## β-Si3N4(0001) with 6.0 OH and 6.0 NH per nm², reaction O-H* + MoO2(acac)2 → O-MoO(OH)(acac)2* (MoO2(acac)2 = bis(acetylacetonato)dioxomolybdenum), 1.50 nm² cell, gas at 10 Pa
transition-state theory on ωB97M-V//r²SCAN+rVV10 results
remark: r2SCAN+rVV10 missed its lab check on sticking probabilities; a higher saddle may lie on the way; an unconfirmed saddle; from a constrained structure, not a true saddle; the slab has a lower form; with estimated vibrations
log10 of the rate constant of the reaction from the adsorbed state in s⁻¹ (250 °C): -1.3

## alpha-Ga₂O₃ (No. 167), Na(Ga)
DD-RSH-CAM results
remark: a charge may not be stable; the host's gap may be too wide
transition level above valence band (+4/+3): 1.21 eV
transition level below conduction band (+4/+3): 4.68 eV
transition level above valence band (+3/+2): 1.41 eV
transition level below conduction band (+3/+2): 4.49 eV
transition level above valence band (0/-1): 1.99 eV
transition level below conduction band (0/-1): 3.90 eV

## adsorbate-free GaAs(110), reaction SiH4(g) → SiH3* + H* (dissociative adsorption; SiH3 goes to the As atom and H to the Ga atom) at two top atoms that surface each other across a trough (bare Ga and bare As), cell cross-section 1.35 nm² parallel to the surface
r²SCAN+rVV10 results
remark: not checked against measurements
adsorption energy before reaction (negative if bound): -0.35 eV
reaction energy (from the separated reactants to the product): -0.28 eV

## OH-terminated amorphous Al₂O₃ (7.2 OH nm⁻²), reaction [C6H13S]* + MoCl5 → Cl* + [C6H13S]MoCl4 at a full inhibitor layer of hexanethiol (bound by HexSH + OH* → C6H13S* + H2O; 4.5 per nm²), less one molecule per cell,, surface cell area 1.11 nm², p = 10 Pa
transition-state theory on HSE06-D3(BJ)//r²SCAN+rVV10 results
remark: not checked against measurements; a higher saddle may lie on the way; from a constrained structure, not a true saddle; in the adsorbed product the ligand only bridges to the surface; one patch of a glass that a learned potential made; the products lie above the transition state; the separated products may be too high; the slab has a lower form; the top may be a constrained point on the way into the layer; with estimated vibrations
log10 of the net rate per site in s⁻¹, ignoring competing reactions (250 °C): 3.9
log10 of the net rate per site in s⁻¹, ignoring competing reactions (400 °C): 2.8
log10 of the net rate per site in s⁻¹, ignoring competing reactions (550 °C): 1.9

## N–O bond cleavage NO* → N* + O* on the N/Ti-terminated (100) face of TiN
RPBE//rev-vdW-DF2 results
activation barrier from the adsorbed reactant: 0.93 eV

## Cu2O(100) with 5.6 bridging OH per nm² (a model of copper's native oxide), reaction HfCl4 → HfCl3* + Cl* at a full inhibitor layer of (dimethylamino)trimethylsilane (bound by SiMe3(NMe2) + H* → SiC3H9* + C2H7N; 2.8 per nm²), 1.43 nm² cell, gas at 10 Pa
transition-state theory on r²SCAN+rVV10 results
remark: not checked against measurements; a product has no bond to the surface, and might desorb; a surface atom is drawn up, over an unknown barrier; with estimated vibrations
log10 of the reverse rate constant in s⁻¹ (250 °C): -4.8

## aqueous Ge–H oxidation of germanium, modeled as a GeH(GeH₃)(OH)-H cluster, with peracetic acid as the oxidant, 3 additional explicit water molecules, 1 M etchant, single-step oxidation
PBE0-D3(BJ)/SMD//B3LYP-D4 results
remark: this method missed its lab check
Gibbs energy of the reactant complex relative to the separated reactants (25 °C): 15.0 kJ/mol
Gibbs energy of the transition state relative to the separated reactants (Ge-O forms, H-O forms, Ge-H breaks, O-O breaks and 2 H transfers, 25 °C): 93.1 kJ/mol
Gibbs energy of the product complex relative to the separated reactants (25 °C): -362.9 kJ/mol

## gas-phase reaction BEt3 + H2O → BEt2(OH) + C2H6
ωB97M-V//PBE0-D3(BJ) results
remark: not checked against measurements; the barrier from the reactants' complex may be much higher
activation enthalpy at 298 K (one step, from separated reactants): 86.9 kJ/mol
Gibbs energy of activation at 298 K and 1 bar (one step, from separated reactants): 134 kJ/mol
Gibbs energy of activation at 500 K and 1 bar (one step, from separated reactants): 165 kJ/mol
Gibbs energy of activation at 700 K and 1 bar (one step, from separated reactants): 196 kJ/mol

## H-terminated Si(100)-(2×1), one H per surface dimer atom, reaction Si-H* + Mo(MeCp)(CO)2(NO) → Si-Mo(CO)2(NO)* + MeCpH (Mo(MeCp)(CO)2(NO) = dicarbonyl(methylcyclopentadienyl)(nitrosyl)molybdenum), surface cell area 1.18 nm², p = 10 Pa
transition-state theory on HSE06-D3(BJ)//r²SCAN+rVV10 results
remark: r2SCAN+rVV10 missed its lab check on sticking probabilities; with estimated vibrations
log10 of the rate constant of the reaction from the adsorbed state in s⁻¹ (250 °C): -7.1

## InGaZnO₄ with an amorphous structure, O atom (neighbours Ga at 1.85 Å (which has 4 O), Zn at 2.05 Å (4 O), Zn at 2.13 Å (5 O), In at 2.15 Å (5 O); 3.01 Å from the defect) at an O vacancy (charge 0; the missing O was bonded to 1 In, 1 Ga and 1 Zn; nearest metals Ga at 1.8 Å, In at 2.1 Å, Zn at 2.4 Å, Ga at 2.8 Å and Ga at 3.2 Å), broadened by 1 eV, energy scale aligned to the experimental peak of ZnO
LAK with a full core hole on r²SCAN geometries results
remark: such values missed their lab check; a learned potential made the glass; it may ionize in a larger cell
peak energy of the O K-edge absorption (5th of 5 peaks): 544.2 eV

## formation of the GaBr⁺/H⁻ ion pair in electron collisions with free GaHBr molecules
B2GP-PLYP-D3(BJ)//ωB97X-D3(BJ) results
remark: not checked against measurements
thermochemical threshold energy at 0 K: 9.95 eV

## the aqueous cleavage of the Si-O bond of Si(OSiH3)2F-OSiH3 (a cluster model of SiO2) by H2F3⁻, 3 further explicit waters, etchant at 1 mol/L, associative path
ωB97M-V/SMD//B3LYP-D4 results
remark: this method missed its lab check
Gibbs energy of the reactant complex relative to the separated reactants (25 °C): 27.7 kJ/mol
Gibbs energy of the first transition state relative to the separated reactants (Si-F forms and H transfer, 25 °C): 44.7 kJ/mol
Gibbs energy of the intermediate relative to the separated reactants (adduct, 25 °C): 13.8 kJ/mol
Gibbs energy of the second transition state relative to the separated reactants (Si-O breaks and 2 H transfers, 25 °C): 45.2 kJ/mol
Gibbs energy of the product complex relative to the separated reactants (25 °C): 0.1 kJ/mol

## TiSi₂ (No. 70), diffusion of interstitial phosphorus, stable configuration: substitutional P plus the Si it ejects, parallel to [100], the direction of highest diffusivity, shortest cell edge a, longest c
PBEsol + harmonic transition-state theory on rescaled r²SCAN geometries and vibrations results
remark: not checked against measurements; a lower, broken-up form of the interstitial isn't counted; one saddle of the network is mostly a move of host atoms, with an assumed prefactor; an unconverged hop may be higher; the path seems to pass a lower site, so the real barrier is higher; most of the impurity would be trapped at vacancies, so a measured diffusivity would be lower
log10 of the diffusivity in m²/s (100 °C): -10.1
log10 of the diffusivity in m²/s (400 °C): -9.2
log10 of the diffusivity in m²/s (800 °C): -8.8
activation energy of diffusion (Arrhenius slope at 400 °C): 0.14 eV
log10 of the diffusion prefactor D0 in m²/s (400 °C): -8.1

## abstraction reaction SiH₃N(CH₃)₂ + H → SiH₂N(CH₃)₂ + H₂ in the gas phase
transition-state theory with Eckart tunneling on ωB97M-V//ωB97X-D3(BJ) results
log10 of the reaction probability per collision (100 °C, high-pressure limit): -3.5
log10 of the reaction probability per collision (200 °C, high-pressure limit): -3.2
log10 of the reaction probability per collision (300 °C, high-pressure limit): -3.0
log10 of the reaction probability per collision (400 °C, high-pressure limit): -2.8

## Si-Si bond cleavage by aqueous HF in the SiH₂(OH)-Si(SiH₃)₂GeH₃ cluster model of SiGe, microsolvated by 3 extra waters, 1 mol/L etchant, associative route
r²SCAN-D4/SMD//B3LYP-D4 results
remark: this method missed its lab check; the change with temperature is unreliable
log10 of the Eyring rate per bond in s⁻¹ (80 °C, 1 mol/L of etchant): 2.9

## gas-phase reaction Ti(NHEt)(NMe2)3 → TiH(NMe2)3 + HN=CHMe
PBE0-D3(BJ) results
magnitude of the transition state's imaginary frequency: 84 cm-1
C-H distance in the transition state (breaking bond): 2.236 Å
Ti-N distance in the transition state (breaking bond): 2.265 Å
Ti-H distance in the transition state (forming bond): 1.768 Å

## reaction Ru(chd)(CO)3* → Ru(cyclo[CH2CHCHCHCHCH])(CO)3* + H* on Ru(0001) precovered with 10.1 H per nm², 1.59 nm² cell, chd: 1,3-cyclohexadiene
rev-vdW-DF2 results
remark: the search may have missed a lower arrangement of the layer
C-H distance in the transition state (breaking bond): 1.48 Å
magnitude of the transition state's imaginary frequency (rigid slab): 888 cm-1
net Bader charge on the adsorbate in the transition state: -0.88 e
zero-point correction to the forward barrier: -0.22 eV

## TiTaN2 (I41/amd), interstitial Mo, an ordered alloy
DFT (r2SCAN) results
remark: not checked against measurements
solution energy (against bulk Mo): 8.22 eV

## wurtzite ZnO alloyed with Mg at 41.7% of the cation sites, cell and ions relaxed to zero stress, one Zn₂₈Mg₂₀O₄₈ SQS cell, single ferroelectric domain
hybrid DFT (HSE06) results
remark: not checked against measurements
elastic constant C11: 208 GPa
elastic constant C12: 113 GPa
elastic constant C13: 99 GPa
elastic constant C33: 191 GPa
elastic constant C44: 49 GPa

## In₂O₃ (Ia-3) at a substitutional W doping level of 1.9×10²¹/cm³ (6.25% of In positions), neutral dopants periodically arranged on sites of symmetry 2 with 6-fold oxygen coordination, undoped lattice constants from r2SCAN, SOC omitted
DFT (r2SCAN) results
remark: not checked against measurements; another form is close in energy, and other methods may prefer it
Fermi level above the conduction band edge (undoped host with as many electrons in rigid bands): 1.691 eV
density of states at the Fermi level (undoped host with as many electrons in rigid bands): 2.4e+21 per eV per cm³

## m-ZrO₂, Mo(Zr), total magnetization (μB): 2 for q = 0, 3 for q = -1
HISS results
remark: such barriers missed their lab check, and real ones can be far lower
Marcus capture barrier (electron capture at charge 0): 0.03 eV

## a parallel bilayer of WSe2 in AbA BcB stacking, sites lettered from the bottom, anions in capitals, doped by two symmetric gates, carriers at 300 K, atoms held fixed, steps are vacuum above minus below, each extrapolated to the plane midway between the outermost atoms
rev-vdW-DF2 results
remark: the same calculation in r2SCAN+rVV10 missed its lab check
electrostatic potential step with 3×10¹³ electrons per cm²: -22.7 mV

## M-phase (P21/c) HfO₂ (111) film with 8 layers of metal ions and vacuum on both sides, in-plane lattice: relaxed, reference area: as cut, surfaces: bare
r²SCAN on r²SCAN+rVV10 geometries results
remark: not checked against measurements
surface energy (mean of both faces): 1.46 J/m²
energy relative to the bulk monoclinic (P21/c) phase: 276.8 meV per cation
magnitude of the difference between its faces' vacuum levels: 0.00 eV

## H₂O* on Co/Si-terminated CoSi₂(110)
optB88-vdW//rev-vdW-DF2 results
remark: the same calculation in rev-vdW-DF2 missed its lab check
adsorption energy (negative if bound): -0.53 eV

## rhombohedral Ni₃C, crystal structure from r2SCAN
DFT-PBEsol results
mean Fermi velocity: 2.91 ×10⁵ m/s

## loss of one H atom from adsorbed CHC to the Al/Sc-terminated Al₃Sc(111) surface, leaving C2* and H*
harmonic transition-state theory on RPBE//rev-vdW-DF2 results
remark: the surface itself rearranges
log10 of the forward rate constant in s⁻¹ (200 °C): 3.9
log10 of the forward rate constant in s⁻¹ (300 °C): 5.5
log10 of the forward rate constant in s⁻¹ (400 °C): 6.7
log10 of the backward rate constant in s⁻¹ (300 °C, per site at unit coverages): 3.9

## aqueous-phase hydrolysis of the Si-O linkage by H₃O⁺ in the Si(OH)F₂-OSi(OH)₃ cluster representing SiO₂, 3 extra explicit H2O, [etchant] = 1 M, associative alternative to the lowest pathway found
PBE0-D3(BJ)/SMD//B3LYP-D4 results
remark: this method missed its lab check; probably too high, as the hydronium must stay beside the bond
Gibbs energy barrier at 25 °C (largest rise from the reactants or any minimum reached first): 81.7 kJ/mol

## the gas-phase reaction Hf(N(CH3)2)4 + SiH(NH2)3 → HfH(N(CH3)2)3 + Si(NH2)3(N(CH3)2), second reactant: a molecular model of a hydride on nitride; surface modeled: silicon nitride
ωB97X-D3(BJ) results
reaction entropy at 298 K and 1 bar: -16.6 J/(mol K)
zero-point contribution to the reaction enthalpy: 2.4 kJ/mol

## a-InGaZnO (In:Ga:Zn = 1:1:4), In atom (neighbours O at 2.01, 2.08, 2.10 and 2.24 Å; nearest metal Zn at 3.12 Å; 2.66 Å from the defect) at an O vacancy (charge +2; the missing O was bonded to 1 In, 1 Ga and 2 Zn; nearest metals Ga at 2.0 Å, Zn at 2.1 Å, Zn at 2.6 Å, In at 2.7 Å and Zn at 3.2 Å)
LAK on r²SCAN geometries results
remark: such values missed their lab check, which had only other elements; a learned potential made the glass; includes a lasting rearrangement of the glass; the sign means little, as η is near 1
quadrupole coupling C_Q of ¹¹⁵In: -328 MHz
field-gradient asymmetry η: 0.97

## gas-phase dissociative electron attachment e⁻ + GeH3(SiMe3) → GeH3 + SiMe3⁻
r²SCAN-D4//ωB97X-D3(BJ) results
remark: not checked against measurements
thermochemical threshold energy at 0 K: 2.37 eV

## reaction Ni(dmap)2* → Ni(dmap)* + dmap* on Al/Ni-terminated NiAl(110), dmap: 1-dimethylamino-2-propoxide
rev-vdW-DF2 results
remark: the barrier may be far too high, as the path may not begin at the reactant's lowest pose; DFT didn't follow the whole path
Ni-O distance in the transition state (breaking bond): 1.93 Å
magnitude of the transition state's imaginary frequency (rigid slab): 79 cm-1
net Bader charge on the adsorbate in the transition state: -0.42 e
zero-point correction to the forward barrier: -0.02 eV

## OH-terminated amorphous TiO₂ (4.1 OH nm⁻²), reaction O-H* + HfCl4 → O-HfCl3* + HCl at a full inhibitor layer of bis(dimethylamino)dimethylsilane (bound by SiMe2(NMe2)2 + H* → SiC4H12N* + C2H7N; 2.0 per nm²), less one molecule per cell,, surface cell area 1.46 nm², p = 10 Pa
transition-state theory on optB88-vdW//r²SCAN+rVV10 results
remark: not checked against measurements; from a constrained structure, not a true saddle; one patch of a glass that a learned potential made; with estimated vibrations
log10 of the net rate per site in s⁻¹, ignoring competing reactions (150 °C): 4.2
log10 of the net rate per site in s⁻¹, ignoring competing reactions (250 °C): 4.1
log10 of the net rate per site in s⁻¹, ignoring competing reactions (350 °C): 4.1